rev-vdW-DF2 run on SnGeSe2 (space group Pmc21), sheet, 4 layers finished: average distance from each atom to its closest neighbor = 2.643 Å, out-of-plane distance between the outermost atoms = 19.77 Å, average spacing between neighboring layers = 5.646 Å
PBE run on cubic Ta-Mo-Co compound Ta2MoCo (space group Fm-3m, no. 225), (110)-oriented surface, 8.9 Å film finished: average distance from each atom to its closest neighbor = 2.632 Å, film thickness measured between the outermost atomic centers = 6.597 Å, min. internuclear distance = 2.552 Å
PBE run on orthorhombic ordered PdGe0.5Si0.5 (space group Pmc21, no. 26), (010)-oriented surface, 12.6 Å film finished: average distance from each atom to its closest neighbor = 2.466 Å, film thickness measured between the outermost atomic centers = 11.39 Å, min. internuclear distance = 2.379 Å
PBE run on rhombohedral Ga2NP (space group R3m, no. 160), (11-20)-oriented surface, 5.3 Å film finished: average distance from each atom to its closest neighbor = 2.030 Å, film thickness measured between the outermost atomic centers = 4.380 Å, min. internuclear distance = 1.881 Å
PBEsol run on AgCuIn4, (100) film, about 10 Å thick, with Al for the outermost In finished: average distance from each atom to its closest neighbor = 2.643 Å, out-of-plane distance between the outermost atoms = 7.610 Å, substituent–host NN distance in the slab = 2.474 Å
PBEsol run on BaMgGe (barium magnesium germanide), (100) thin film, about 12 Å thick, with Ca for the outermost Mg finished: average distance from each atom to its closest neighbor = 2.949 Å, out-of-plane distance between the outermost atoms = 10.15 Å, substituent–host NN distance in the slab = 2.829 Å
PBEsol run on rhombohedral ordered Cd0.4Zn0.6S0.8Se0.2 (space group R3m, no. 160), (11-20)-oriented surface, 4.0 Å film finished: average distance from each atom to its closest neighbor = 2.319 Å, film thickness measured between the outermost atomic centers = 2.583 Å, min. internuclear distance = 2.238 Å
PBE run on tetragonal ordered Ge0.5Si0.5O2 (space group P-421m, no. 113), (100)-oriented surface, 6.5 Å film finished: average distance from each atom to its closest neighbor = 1.771 Å, film thickness measured between the outermost atomic centers = 6.246 Å, min. internuclear distance = 1.712 Å
PBEsol run on trigonal CaZn2AsSb (space group P3m1, no. 156), (11-20)-oriented surface, 4.3 Å film finished: average distance from each atom to its closest neighbor = 2.591 Å, film thickness measured between the outermost atomic centers = 2.978 Å, min. internuclear distance = 2.431 Å
PBE run on tetragonal ordered In0.5Al0.5N (space group I-42d, no. 122), (110)-oriented surface, 6.7 Å film finished: average distance from each atom to its closest neighbor = 1.914 Å, film thickness measured between the outermost atomic centers = 5.389 Å, min. internuclear distance = 1.808 Å
PBE+D3(BJ) run on tetragonal GeS2 (germanium(IV) sulfide) (space group P42/nmc, no. 137), nanosheet, 1 layer finished: average distance from each atom to its closest neighbor = 2.252 Å, out-of-plane distance between the outermost atoms = 2.865 Å, length of lattice vector a = 3.475 Å
PBEsol run on orthorhombic VO2 (vanadium dioxide) (space group Pnma, no. 62), (010)-oriented surface, 5.7 Å film finished: average distance from each atom to its closest neighbor = 1.767 Å, film thickness measured between the outermost atomic centers = 4.981 Å, min. internuclear distance = 1.760 Å
PBE run on tetragonal Pt-Hg-Pb compound PtHgPb4 (space group I422, no. 97), (100)-oriented surface, 15.1 Å film finished: average distance from each atom to its closest neighbor = 2.953 Å, film thickness measured between the outermost atomic centers = 13.23 Å, min. internuclear distance = 2.853 Å
PBEsol run on tetragonal NbS2 (niobium disulphide) (space group P42/mnm, no. 136), (100)-oriented surface, 9.0 Å film finished: average distance from each atom to its closest neighbor = 2.366 Å, film thickness measured between the outermost atomic centers = 8.734 Å, min. internuclear distance = 2.315 Å
LDA run on orthorhombic TiNiGe (titanium nickel germanide) (space group Pnma, no. 62), (001)-oriented surface, 10.5 Å film finished: average distance from each atom to its closest neighbor = 2.402 Å, film thickness measured between the outermost atomic centers = 9.167 Å, min. internuclear distance = 2.289 Å
LDA run on B2 MnRh, (110)-oriented surface, 4.2 Å film finished: average distance from each atom to its closest neighbor = 2.496 Å, film thickness measured between the outermost atomic centers = 2.220 Å, min. internuclear distance = 2.496 Å
PBEsol run on CsCl-type BeCo, (110)-oriented surface, 10.9 Å film finished: average distance from each atom to its closest neighbor = 2.205 Å, film thickness measured between the outermost atomic centers = 9.116 Å, min. internuclear distance = 2.190 Å
PBE run on monoclinic Co-Ni-Al compound CoNiAl2 (space group P21, no. 4), (100)-oriented surface, 4.6 Å film finished: average distance from each atom to its closest neighbor = 2.372 Å, film thickness measured between the outermost atomic centers = 3.007 Å, min. internuclear distance = 2.335 Å
PBEsol run on orthorhombic MnP (manganese phosphide) (space group Pnma, no. 62), (001)-oriented surface, 11.6 Å film (remark: doubtful) finished: average distance from each atom to its closest neighbor = 2.234 Å, film thickness measured between the outermost atomic centers = 10.84 Å, min. internuclear distance = 2.221 Å
PBEsol run on rhombohedral ordered LiAgCl1.5Br0.5 (space group R3m, no. 160), (11-20)-oriented surface, 5.7 Å film finished: average distance from each atom to its closest neighbor = 2.402 Å, film thickness measured between the outermost atomic centers = 4.243 Å, min. internuclear distance = 2.289 Å
PBE run on hexagonal ordered Hf0.5Zr0.5N (space group P-6m2, no. 187), (11-20)-oriented surface, 9.5 Å film finished: average distance from each atom to its closest neighbor = 2.186 Å, film thickness measured between the outermost atomic centers = 7.928 Å, min. internuclear distance = 2.072 Å
PBEsol run on ordered Sn0.25Ge0.75C, nanosheet finished: average distance from each atom to its closest neighbor = 1.892 Å, out-of-plane distance between the outermost atoms = 0.000 Å, length of lattice vector a = 6.633 Å, mean Ge–neighbor distance (3 nearest neighbors) = 1.884 Å, mean Sn–neighbor distance (3 nearest neighbors) = 2.011 Å
r2SCAN run on half-Heusler yttrium platinum bismuthide, (110)-oriented surface, 9.5 Å film finished: average distance from each atom to its closest neighbor = 2.803 Å, film thickness measured between the outermost atomic centers = 7.521 Å, min. internuclear distance = 2.695 Å
PBE run on fluorite-type nickel disilicide, (110)-oriented surface, 7.7 Å film finished: average distance from each atom to its closest neighbor = 2.334 Å, film thickness measured between the outermost atomic centers = 5.753 Å, min. internuclear distance = 2.295 Å